Computed values

* α-quartz SiO2(10-10) with 7.6 vicinal silanols per nm², band of the O-H stretch of hydrogen-bonded OH bonded to Si (the higher in wavenumber of 2 such; one mode per cell) at the reacting site after the step O-H* + HfCl4 → O-HfCl3* + HCl, 1.3 nm² cell: r²SCAN+rVV10 (remark: the product may have lower forms) mean length of the stretching bonds 0.973 Å, Cartesian force constant between the bond's two atoms (along the bond) 43.6 eV/Å², hydrogen-bond length from H to O 1.79 Å